r2SCAN with HSE06 band edges predicts that a vacant La site in LaCuS2 in P21/c, no. 14 (remark: further charges may be stable) has a no. of unpaired electrons for defect charge +1 of 0.00, a no. of unpaired electrons for defect charge -1 of 0.00, a no. of unpaired electrons for defect charge -2 of 1 and a no. of unpaired electrons for defect charge -3 of 0.00.

HSE06 hybrid DFT gives a Mg substitutional on Zr complexed with a Mg substitutional on Zr in monoclinic ZrO2 a defect magnetic moment μ in the q = -2 state of 0 μB and a defect magnetic moment μ in the q = -4 state of 0 μB.

r2SCAN meta-GGA predicts that the (110) facet of černýite (Cu2CdSnS4) (CdSnS2-terminated, with Cu2S2 beneath) has a work function Φ of 5.20 eV.

r2SCAN+U gives the Ni4TiGeO8 (100) surface in F-43m, no. 216 (terminated by half a plane of Ni2O4, with Ge beneath, from the bulk band edges) an ionization energy of 7.41 eV.

r2SCAN meta-GGA gives the (100) surface of SrMgSn in Pnma (ending in Sr over Mg) a specific surface energy of 0.72 J/m^2.

HSE06 hybrid DFT gives the Ba4Hf3TiO12 (100) surface in Amm2, no. 38 (BaO-terminated, with TiO2 beneath, from the bulk band edges) an ionization energy of 4.11 eV.

In the lab, RuSe2 (Pa-3) shows a cohesive energy of 4.59 eV per atom (heats of formation). In the lab, RuSe2 (pyrite, Pa-3) shows a density of 8.25 g/cm³. r2SCAN+rVV10 predicts that RuSe2 in P21/m has a ΔE_hull of 139 meV per atom, an energy of cohesion of 4.44 eV atom⁻¹ and a ρ_calc of 7.11 g/cm3.

HSE06 hybrid DFT gives the BaYFe2O5 (103) surface in P4/mmm, no. 123 (terminated by 0.5 O (out of YO), with O, Ba and Fe beneath, from the bulk band edges) an ionization energy of 3.46 eV.

PBE0 gives Ta on Hf's site next to Y on Hf's site in HfZrO4 in Pc (an ordered alloy) (remark: some electrons of Ta_Hf–Y_Hf(-5) may be the host's own; Ta_Hf–Y_Hf(-5) may not be converged; some electrons of Ta_Hf(-4) may be the host's own) a binding energy (positive if bound) for Ta_Hf (q = -4) + Y_Hf (q = -1) → (Ta_Hf–Y_Hf) (q = -5) of -0.37 eV.

r2SCAN meta-GGA gives the Ni2MnGa (100) surface in Fm-3m, no. 225 (terminated by half a plane of MnGa, with 2 Ni beneath) a work function Φ of 3.99 eV.

r2SCAN meta-GGA gives the (100) surface of YTaN2 in Pnma (ending in YTa over N) an out-of-plane displacement of outer yttrium atoms (positive away from the slab centre) of -0.10 angstrom and an out-of-plane displacement of outer tantalum atoms (positive away from the slab centre) of -0.24 angstrom.

r2SCAN+U predicts that a configurationally random alloy of LuNi0.25Fe0.75O3 in Pnma, no. 62 has an average magnitude of the local Fe spin moment (atomic spheres) of 3.90 μB and an average magnitude of the local Ni spin moment (atomic spheres) of 0.87 μB.